Crystal  System  Functional  Remark  Result
amorphous Ru50Zr50 with one Ru atom replaced by W  sample mean, one value per site  PBEsol on r2SCAN geometries  not checked against measurements; a learned potential made the glass; sites were chosen for an easy hop of the host's atom  vacancy exchange barrier with a neighboring Ru vacancy 1.24 eV
amorphous Ru46W28N26 with one Ru atom replaced by Cu  sample mean, one value per site  DFT (r2SCAN)  not checked against measurements; a learned potential made the glass; only 1 site gave a value; sites were chosen for an easy hop of the host's atom  vacancy exchange barrier with a neighboring Ru vacancy 0.28 eV; excess activation energy of vacancy-mediated hopping over Ru's own (hop barrier difference less vacancy binding) -0.54 eV
amorphous Ru46W28N26 with one Ru atom replaced by Mo  sample mean, one value per site  RPBE on r2SCAN geometries  not checked against measurements; a learned potential made the glass; only 2 sites gave a value; sites were chosen for an easy hop of the host's atom  vacancy exchange barrier with a neighboring Ru vacancy 0.84 eV
amorphous Ru50Zr50 with one Ru atom replaced by Al  sample mean, one value per site  PBEsol on r2SCAN geometries  not checked against measurements; a learned potential made the glass; sites were chosen for an easy hop of the host's atom  vacancy exchange barrier with a neighboring Ru vacancy 1.23 eV
amorphous Ru37Ta37N26 with one Ru atom replaced by Au  sample mean, one value per site  RPBE on r2SCAN geometries  not checked against measurements; a learned potential made the glass; only 1 site gave a value; sites were chosen for an easy hop of the host's atom  vacancy exchange barrier with a neighboring Ru vacancy 0.12 eV; excess activation energy of vacancy-mediated hopping over Ru's own (hop barrier difference less vacancy binding) -0.73 eV